According to SevenNet-l3i5 (machine-learned potential), Rb4OCl2 (space group I4/mmm) has a minimum optical phonon frequency ω_min at the Γ point (imaginary modes negative) of 13.13 1/cm. According to LDA, NiPtCo2Si2 (space group P-4m2) has a volume of 12 Å^3/atom.